Simulation summary

Calculations on decohesion at a (100) layer of chromium atoms substituting for molybdenum in molybdenum in Im-3m, No. 229 (Cr areal density 2.52 nm⁻², i.e. 1 per 4 in-plane primitive cells, uncharged cell, interlayer spacing 1.58 Å at the cut) with RPBE on rescaled r²SCAN geometries (remark: not checked against measurements; may be of another magnetic state) yield a change in rigid work of separation per Cr atom relative to the pure crystal of -0.77 eV, a maximum traction under rigid separation (estimated at the r2SCAN peak-traction opening) of 36.0 GPa and a relative change in cohesive strength vs. the pure crystal (estimated at the r2SCAN peak-stress separation) of -3.1 %.